First-principles data

We ran GGA-PBEsol on Ca3W2N6 [I4/mmm] and found that its incompressibility is 150 GPa.

We ran WC on Pb2 Se1 Te1 [P4/nmm] and found that its formation energy from the elements is -0.43 eV/atom.

When Na3Hg2In3Te8 [P-4] is calculated with AM05, the theoretical energy gap is 0.72 eV.

We ran GGA-PBEsol on I4 Sc2 Se1 [I4/mmm] (on the lattice of Tl2SeI4) and found that its near-Fermi-level density of states (DOS, window half-width ≈ 0.2 eV) is 3.205 states/eV per atom.

When As1 Ga5 P3 Sb1 [R3m] is calculated with PET-MAD-S 1.6 (machine-learned potential), the volume per atom is 22.3 Å^3/atom.

When Br1 F2 Rb1 [P6_3/mmc] (+2% biaxial strain in the (0001) plane) is calculated with HSE06 hybrid DFT, the volume per atom is 28.5 Å^3/atom.

When Cd1 In1 O4 Y1 [R3m] is calculated with r2SCAN meta-GGA, the average electron effective mass is 0.24 m₀.

When Al5 As1 Bi2 Se3 [Pmm2] is calculated with HSE06 hybrid DFT, the average distance from Bi to its 4 nearest neighbors is 2.691 Å.